At the r²SCAN level, tetragonal MgY4 (#139) shows a bulk modulus of 41 GPa.
At the r²SCAN level, hexagonal LaSi10 (#194) shows a states at the Fermi level per eV per atom of its element (La 5d) of 0.32, a states at the Fermi level per eV per atom of its element (La 4f) of 0.17 and a states at the Fermi level per eV per atom of its element (Si 3p) of 0.24.
According to r²SCAN, rhombohedral Ge2Li2Rh (#166) has a unscreened plasma energy of free electrons of 5.84 eV, a least unscreened plasma energy over polarisations of 5.40 eV, a lowest plasmon of 18.49 eV, a plasmonic quality −ε1/ε2 at 633 nm of 0.22, a sunlight absorbed by an opaque piece of 43 % and a daylight through a 10 nm film of 30 %.
At the r²SCAN+U level, MnBO3 (P21/m) shows an electron mass (along b) of 1.1 m_e, an electron mass (at 6° from c) of 1.3 m_e and an electron mass (at 6° from the normal to the bc plane) of 7.1 m_e.
According to r²SCAN, MgGa2O4 (Cm) has a computed least direct gap of 3.47 eV.
At the r²SCAN level, monoclinic LaO6OsSr2 (#14) shows a mean Bader charge (Sr) of 1.62 e, a mean Bader charge (La) of 2.08 e, a mean Bader charge (Os) of 2.35 e and a mean Bader charge (O) of -1.28 e.
At the r²SCAN level, TaNi5Zn4 (P4/mmm) shows a unscreened plasma energy of free electrons of 5.14 eV, a least unscreened plasma energy over polarisations of 5.03 eV, a lowest plasmon of 14.35 eV, a plasmonic quality −ε1/ε2 at 633 nm of 0.49, a sunlight absorbed by an opaque piece of 36 % and a daylight through a 10 nm film of 31 %.
At the r²SCAN level, SrPdAl3 (Cmcm) shows an electrons per atom (filled shells, Pd 4d) of 9.4, a band centre from the Fermi level (filled shells, Pd 4d) of -3.50 eV, an electrons per atom (filled shells, Al 3p) of 2.3 and a band centre from the Fermi level (filled shells, Al 3p) of -2.63 eV.
According to r²SCAN with spin–orbit coupling, trigonal BiHSrZn (#156) has a valence spin splitting of 0.00 meV, a conduction spin splitting of 10 meV and a conduction spin splitting coefficient α of 1.1 eV Å.
At the r²SCAN level, tetragonal Au2MnPt (#139) shows a net moment of 0.00 μB/atom.
At the r²SCAN level, tetragonal Nb5Se4 (#87) shows an elastic constant (C11) of 173 GPa, an elastic constant (C12) of 117 GPa, an elastic constant (C13) of 77.9 GPa, an elastic constant (C33) of 209 GPa, an elastic constant (C44) of 74.9 GPa and an elastic constant (C66) of 67.1 GPa.
At the HSE level, triclinic C12H13CdCl2N5 (#2) shows a computed band gap of 4.04 eV.
According to r²SCAN, tetragonal Cu2RuSc3 (#123) has a reflectance (450 nm) of 40 %, a reflectance (550 nm) of 46 %, a reflectance (633 nm) of 47 % and a reflectance (650 nm) of 48 %.
At the r²SCAN+rVV10 level, CaTi8S16 (P-3m1) shows a field gradient Vzz (Ca) of -2.79 ×10²¹ V/m², a field gradient's asymmetry (Ca) of 0.00, a quadrupole coupling size (Ca) of 2.75 MHz and a highest NQR line (Ca) of 0.589 MHz.
According to r²SCAN+rVV10, triclinic C20H28Cu3N4O16 (#2) has a hole mass (along [111]) of 1.4 m_e.
According to r²SCAN, Ti4Ru5Si (P4/mmm) has a nearest neighbours (Ru–Si) of 2.57 Å and a nearest neighbours (Ti–Ru) of 2.64 Å.
At the r²SCAN+rVV10 level, RbTlAgCl6 (C2) shows an energy above hull of 54 meV/atom, a cohesive energy of 2.70 eV/atom, a density of 3.66 g/cm³ and a formation energy with spin-orbit coupling of -1.112 eV/atom.
According to r²SCAN, CuFe2InSe4 (I-42m) has an elastic constant (C11) of 74.0 GPa, an elastic constant (C12) of 55.9 GPa, an elastic constant (C13) of 52.2 GPa, an elastic constant (C33) of 81.3 GPa, an elastic constant (C44) of 31.3 GPa and an elastic constant (C66) of 29.2 GPa.
At the r²SCAN level, NiSbAs (Pmn21) shows a volume of 18.6 Å³/atom.
According to r²SCAN+rVV10 shifted to the HSE06 gap, orthorhombic GeSeTe3Zr (#36) has a computed onset above band gap of 0.28 eV, an onset of direct absorption at 10 per μm of 1.36 eV, a direct absorption at 589 nm of 18 per μm and an efficiency of an ideal solar cell 0.5 μm thick by direct absorption of 16.6 %.
At the r²SCAN+rVV10 level, tetragonal C20H8O6 (#109) shows an electron mass (in the ab plane) of 11 m_e and an electron mass (along c) of 29 m_e.
According to r²SCAN+rVV10, C14H16N2OPd (P-1) has an electron mass (at 5° from [1−10]) of 8.7 m_e and an electron mass (at 10° from c) of 11 m_e.
At the r²SCAN level, monoclinic KH4C2PO6 (#4) shows a mean Bader charge (K) of 0.90 e, a mean Bader charge (H) of 0.39 e, a mean Bader charge (C) of 1.09 e, a mean Bader charge (P) of 3.87 e and a mean Bader charge (O) of -1.42 e.
According to HSE, orthorhombic F5MoN2 (#71) has a sizes of the largest moments within atomic spheres (Mo) of 0.49 μB.